First-principles data

Calculations on a neutral Hg-on-S antisite (site 3 of 3) in HgZn3S3Se (R3m) (32-atom cell, from the pure elements) with r2SCAN+rVV10+SOC (remark: doubtful: it includes the strain energy of another functional's geometry) yield a defect formation energy of 3.0 eV.
Calculations on a neutral Au-on-Cs antisite (site 1 of 3) in Cs3RbAu2P2 (Pm) (32-atom cell, from the pure elements) with GGA-PBEsol yield a defect formation energy of 0.6 eV.
Calculations on V_{Cl}^{0} (site 2 of 2) in CaInCl3 (Cmcm, #63) (30 atoms per supercell, pure elements as reference) with BEEF-vdW (remark: doubtful: it includes the strain energy of another functional's geometry) yield a defect formation energy of 4.1 eV.
Calculations on Mg_{Zn}^{0} (site 1 of 3) in ordered Mg0.25Zn0.75S0.25Se0.75 (Cm, #8) (32 atoms per supercell, pure elements as reference) with TM (remark: doubtful: it includes the strain energy of another functional's geometry) yield a defect formation energy of -1.3 eV.
Calculations on V_{Se}^{0} (site 2 of 5) in ordered PbCd3Se2.5Te1.5 (P1, #1) (32 atoms per supercell, pure elements as reference) with DFT-LDA (remark: doubtful: it includes the strain energy of another functional's geometry) yield a defect formation energy of 2.6 eV.
With r2SCAN+SOC, we obtain for H_{i}^{0} in Ti3NTe (Cmcm, #63) (30 atoms per supercell, pure elements as reference) (remark: doubtful: it includes the strain energy of another functional's geometry) a defect formation energy of -0.4 eV.
With r2SCAN+rVV10, we obtain for V_{Al}^{0} (12-fold site) in CoAl6Si2 (P31m, #157) (27 atoms per supercell, pure elements as reference) (remark: doubtful: it includes the strain energy of another functional's geometry) a defect formation energy of 1.7 eV.
Calculations on a neutral La vacancy in CaMgLaAg (P4mm) (32-atom cell, from the pure elements) with HSE (remark: doubtful: it includes the strain energy of another functional's geometry) yield a defect formation energy of 1.2 eV.
With PET-OMat-S (machine-learned potential), we obtain for Sb_{Pd}^{0} in Pd2Sn4Sb (R-3m, #166) (28 atoms per supercell, pure elements as reference) a defect formation energy of 1.6 eV.
Calculations on Co_{Al}^{0} (9-fold site) in CoAl5 (I4/mcm, #140) (24-atom cell, Co-rich growth conditions) with HSE (remark: doubtful: it includes the strain energy of another functional's geometry) yield a defect formation energy of 0.8 eV.
With OFR2, we obtain for P_{As}^{0} (site 4 of 5) in ordered In0.875Ga0.125P0.375As0.625 (P1, #1) (32 atoms per supercell, pure elements as reference) (remark: doubtful: it includes the strain energy of another functional's geometry) a defect formation energy of 0.0 eV.
With GGA-PBEsol, we obtain for a neutral Sb vacancy (site 3 of 4) in FeNiSb6 (C2/m) (32-atom cell, from the pure elements) a defect formation energy of 2.9 eV.
Calculations on a neutral Te interstitial in Pb6S2SeTe3 (C2) (36-atom cell, from the pure elements) with PET-OMat-S (machine-learned potential) yield a defect formation energy of 1.7 eV.
Calculations on Se_{S}^{0} in Sc4PSe2S (P2/m, #10) (32 atoms per supercell, pure elements as reference) with HSE (remark: doubtful: it includes the strain energy of another functional's geometry) yield a defect formation energy of 0.6 eV.
With rVV10, we obtain for V_{Ge}^{0} (site 1 of 3) in Ge3Sb2SeTe5 (Cm, #8) (33 atoms per supercell, pure elements as reference) a defect formation energy of 0.6 eV.
Calculations on V_{Ti}^{0} (11-fold site) in Ti5Ni4P4 (P-1, #2) (26 atoms per supercell, pure elements as reference) with GGA-PBEsol (remark: doubtful: it relaxed to a cell whose proportions differ from the given one's by over 8%) yield a defect formation energy of 3.5 eV.
Calculations on a neutral As vacancy (site 6 of 6) in Al7PAs6 (R3m) (42-atom cell, from the pure elements) with r2SCAN+rVV10 (remark: doubtful: it includes the strain energy of another functional's geometry) yield a defect formation energy of 4.5 eV.
Calculations on V_{Al}^{0} (7-fold site) in CaFe2Al3 (Cmcm, #63) (24 atoms per supercell, pure elements as reference) with GGA-PBEsol yield a defect formation energy of 2.8 eV.
Calculations on V_{Ag}^{0} in Co2AuAgSn4 (P2/m, #10) (32 atoms per supercell, pure elements as reference) with HSE (remark: doubtful: it includes the strain energy of another functional's geometry) yield a defect formation energy of 1.0 eV.
With HSE, we obtain for V_{Cu}^{0} (site 3 of 6) in Cu11Ga3 (Pm, #6) (28-atom cell, Ga-rich growth conditions) (remark: doubtful: it includes the strain energy of another functional's geometry) a defect formation energy of 0.7 eV.
With GGA-PBEsol, we obtain for V_{Ag}^{0} (site 1 of 2) in SrAg2SnS3Se (P1, #1) (32 atoms per supercell, pure elements as reference) a defect formation energy of 0.1 eV.
Calculations on V_{Sc}^{0} in Sc6Al2CO (Fm-3m, #225) (30 atoms per supercell, pure elements as reference) with r²SCAN yield a defect formation energy of 2.7 eV.
Calculations on Co_{Au}^{0} in AuCoO2 (P6_3/mmc, #194) (32 atoms per supercell, pure elements as reference) with r²SCAN (remark: doubtful: the run may have ended in a false, metastable or unconverged electronic or spin state) yield a defect formation energy of 0.2 eV.
Calculations on V_{P}^{0} (next to 3 Ga and 1 In) in InGa2P2Sb (Cm, #8) (36 atoms per supercell, pure elements as reference) with DFT-LDA (remark: doubtful: it includes the strain energy of another functional's geometry) yield a defect formation energy of 2.8 eV.
With optB88-vdW, we obtain for Mo_{W}^{0} (next to 9 Co, 1 Mo and 2 W) in W2MoCo3 (Pmm2, #25) (36 atoms per supercell, pure elements as reference) (remark: doubtful: it includes the strain energy of another functional's geometry) a defect formation energy of 0.0 eV.
With r2SCAN+D3(BJ)-ATM, we obtain for V_{F}^{0} in CsHgAlF6 (P312, #149) (27 atoms per supercell, pure elements as reference) a defect formation energy of 3.8 eV.
With MACE-MPA-0+D3(BJ) (machine-learned potential), we obtain for Bi_{Se}^{0} (next to 6 Sb) in BiSb5Se3Te6 (P3m1, #156) (45 atoms per supercell, pure elements as reference) a defect formation energy of 1.2 eV.
Calculations on Mn_{Ca}^{0} in a sheet of Ca2MnBr6 (27 atoms per supercell, pure elements as reference) with GGA-PBEsol yield a defect formation energy of 4.1 eV.
Calculations on a neutral Ru-on-Sc antisite (site 1 of 2) in Sc2Ru4GaAl (P4/mmm) (32-atom cell, from the pure elements) with r²SCAN yield a defect formation energy of 1.7 eV.
With GGA-PBEsol, we obtain for C_{i}^{0} in SrW4O12 (Im-3m, #229) (34 atoms per supercell, pure elements as reference) (remark: doubtful: the cell's symmetry or starting geometry may have kept it from a lower structure) a defect formation energy of 9.0 eV.
Calculations on V_{Sb}^{0} (site 1 of 5) in ordered GaAs0.375Sb0.625 (Pm, #6) (32 atoms per supercell, pure elements as reference) with GAM (remark: doubtful: it includes the strain energy of another functional's geometry) yield a defect formation energy of 1.8 eV.
With SevenNet-l3i5 (machine-learned potential), we obtain for a neutral Pd vacancy (12-fold site) in SrPd3P (C2/m) (30-atom cell, from the pure elements) a defect formation energy of 1.2 eV.